At the r2SCAN level, Ba2Mg2B2TeO10 (Cmce) shows a Pugh's ratio B/G of 2.45, a longitudinal sound velocity of 5.84 km/s, a shear sound velocity of 3.00 km/s, an average elastic wave velocity vm of 3.36 km/s, a TD of 434 K and a minimum lattice contribution to the thermal conductivity of 1.2 W m⁻¹ K⁻¹.
According to r2SCAN, Gd₂GeO₅ (C2/c) has a Pugh's ratio B/G of 1.51, a longitudinal sound velocity of 4.60 km/s, a shear sound velocity of 2.73 km/s, an average elastic wave velocity vm of 3.02 km/s, a TD of 368 K and a minimum lattice contribution to the thermal conductivity of 0.94 W m⁻¹ K⁻¹.
At the r2SCAN level, BaAuZn₃ (I4mm) (remark: metallic, and in good metals electrons carry most of the heat) shows a Pugh's ratio B/G of 4.80, a longitudinal sound velocity of 3.01 km/s, a shear sound velocity of 1.21 km/s, an average elastic wave velocity vm of 1.37 km/s, a TD of 146 K and a minimum lattice contribution to the thermal conductivity of 0.38 W m⁻¹ K⁻¹.
According to r2SCAN, Fe₆Al₂B (P6̄2m) (remark: metallic, and in good metals electrons carry most of the heat) has a Pugh's ratio B/G of 2.07, a longitudinal sound velocity of 6.26 km/s, a shear sound velocity of 3.39 km/s, an average elastic wave velocity vm of 3.79 km/s, a TD of 499 K and a minimum lattice contribution to the thermal conductivity of 1.4 W m⁻¹ K⁻¹.